Calculated properties

Q: What does a learned potential, Reuss's bound at 300 K, on a structure that the potential relaxed and DFT didn't give for monoclinic Ru3Ir2ZnSi4 in C2/m, no. 12?
A: The Reuss bulk modulus at 300 K by a learned potential is 258.8 GPa.

Q: What does a learned potential, Reuss's bound at 300 K, on a structure that the potential relaxed and DFT didn't give for Y2Si2O7 in C2?
A: The Reuss bulk modulus at 300 K by a learned potential is 107.7 GPa.
In the lab, Y2Si2O7 (γ, P21/c) shows a bulk modulus of 112 GPa (ceramic).